Crystal & Symmetry & System & Method & Remark & Result \\
\hline
W2MoGeC4 & No. 156 & - & r2SCAN-L & - & average volume per atom 12.7 Å^3/atom \\
TiSi3C4 & No. 115 & - & PBEsol & - & average volume per atom 11.0 Å^3/atom \\
HfZr2Rh6Ga3 & No. 71 & at 5 GPa & PBEsol & without LO-TO splitting & highest phonon wavenumber at q = 0 (without LO–TO splitting) 236 1/cm \\
HgWN2 & No. 194 & - & GAM & - & average volume per atom 14.0 Å^3/atom \\